First-principles data

At the r²SCAN+rVV10 level, the band of the bend of OH bonded to Si (mixed with the motion of the slab's own bonds; 10 modes per cell) on α-quartz SiO2(10-10) with 7.6 vicinal silanols per nm² (supercell cross-section 1.3 nm²) (remark: such values missed their lab check in r2SCAN+rVV10) shows an intensity-weighted mean harmonic frequency of 1037 cm⁻¹ and a harmonic frequency with H replaced by D of 796 cm⁻¹.
According to r²SCAN+rVV10, the band of the skeletal bend at Si bonded to two C, N and O (mixed with the Hf-O stretch of O bonded to Hf and Si; the higher in wavenumber of 2 such; one mode per cell) at the reacting site after the step O-H* + SiMe2(NMe2)2 → O-SiMe2(NMe2)* + HNMe2 on hydroxylated monoclinic HfO2(-111), with 2.3 terminal OH and 2.3 bridging OH per nm² (1.3 nm² cell) (remark: such values missed their lab check in r2SCAN+rVV10; the product may have lower forms; less sure, as it couples to atoms that were held) has a harmonic frequency ω of 490 cm⁻¹ and a harmonic frequency with H replaced by D of 462 cm⁻¹.
At the rev-vdW-DF2 level, the band of the wag of SiH2 bonded to Cl and Sn (one mode per cell) at the reacting site after the step SiH2Cl2(g) → SiH2Cl* + Cl* (at the two atoms of one dimer (bare Si and bare Sn)) on Si(001)-(2×1) surface terminated with hydrogen except at the reaction site (supercell cross-section 2.4 nm²) (remark: the product may have lower forms) shows a harmonic frequency ω of 752 cm⁻¹.
At the PBEsol at r²SCAN's lattice level, B incorporated on the Si sublattice (BSi) in 4H-SiC (4H polytype, charge -1, C3v symmetry, local vibrational mode: the 3rd highest of 3, mostly of atoms other than the defect's B, in a phonon gap) (remark: its lab check passed, but had no case like this) shows a harmonic frequency ω of 681 cm⁻¹.
According to r²SCAN+rVV10, the band of the C-H stretch of CH3 bonded to N (mixed with the antisymmetric C-H stretch of CH3 bonded to N; the 2nd highest in wavenumber of 3 such; 3 modes per cell) at the reacting site after the step N-H* + Hf(NMe2)4 → N-Hf(NMe2)3* + HNMe2 on β-Si₃N₄(0001) covered with NH₂ (6.0 nm⁻²) and NH (6.0 nm⁻²) (supercell cross-section 1.5 nm²) (remark: such values missed their lab check in r2SCAN+rVV10; the product may have lower forms) has an intensity-weighted mean harmonic frequency of 2948 cm⁻¹, a Morse-corrected vibrational frequency of 2818 cm⁻¹ and a harmonic frequency with H replaced by D of 2177 cm⁻¹.
According to r²SCAN, the H–C complex (Hᵢ–C_As) in As1 Ga1 (charge 0, C3v symmetry, local vibrational mode: the 3rd highest of 4, 2-fold degenerate) has a harmonic frequency ω of 558 cm⁻¹, a harmonic mode frequency ω (64-site supercell, Brillouin zone sampled at one point) of 558 cm⁻¹, a harmonic LVM frequency ω after D-for-H substitution at the defect of 480 cm⁻¹ and a harmonic frequency with ¹³C substituted for ¹²C at the defect C atom of 542 cm⁻¹.
According to r²SCAN+rVV10, the band of the antisymmetric deformation of CH3 bonded to N (the lower in wavenumber of 2 such; 2 modes per cell) at the reacting site before the step NMe2* + H* → HNMe2 (earlier: HNMe2 dissociates at a bond to H) on bare ruthenium (0001) substrate (supercell cross-section 1.0 nm²) (remark: such values missed their lab check in r2SCAN+rVV10) has an intensity-weighted mean harmonic frequency of 1377 cm⁻¹ and a harmonic frequency with H replaced by D of 987 cm⁻¹.
According to r²SCAN+rVV10, the band of the scissor of NH2 bonded to Al (one mode per cell) at the reacting site after the step N-H* + SiMe3(NMe2) → N-SiMe3* + HNMe2 on AlN(101̄0) with 1 ML NH₂ atop surface Al and 1 ML H atop surface N (one per site) (supercell cross-section 0.9 nm²) (remark: the product may have lower forms) has a harmonic frequency ω of 1570 cm⁻¹ and a harmonic frequency with H replaced by D of 1159 cm⁻¹.
At the r²SCAN+rVV10 level, the band of the bend of OH bonded to Ge (2 modes per cell) at the reacting site before the step O-H* + Hf(NMe2)4 → O-Hf(NMe2)3* + HNMe2 on germanium (100)-(2×1) surface with one OH group and one hydrogen atom per dimer and the groups lined up on one side of the row (supercell cross-section 1.3 nm²) shows an intensity-weighted mean harmonic frequency of 950 cm⁻¹ and a harmonic frequency with H replaced by D of 702 cm⁻¹.
According to rev-vdW-DF2, the band of the rock of CH3 bonded to Si (mixed with the motion of the slab's own bonds; the higher in wavenumber of 2 such; 3 modes per cell) at the reacting site after the step C-H* + SiMe3(NMe2) → C-SiMe3* + HNMe2 on (111)-oriented diamond with hydrogen termination (one H per topmost C) (supercell cross-section 0.9 nm²) (remark: the product may have lower forms; less sure, as it couples to atoms that were held) has an intensity-weighted mean harmonic frequency of 834 cm⁻¹.
According to B3LYP-D4/C-PCM with no outer waters, aqueous HF (singlet) has a harmonic wavenumber of 3913 cm-1.
At the PBEsol level, the band of the O-H stretch of hydrogen-bonded OH bonded to two Al (2 modes per cell) at the reacting site before the step O-H* + MoCl5 → O-MoCl4* + HCl on hydroxylated α-Al₂O₃(0001) slab bearing 15.3 bridging OH per square nanometer of surface (supercell cross-section 1.4 nm²) (remark: such values missed their lab check in r2SCAN+rVV10) shows an intensity-weighted mean harmonic frequency of 3400 cm⁻¹.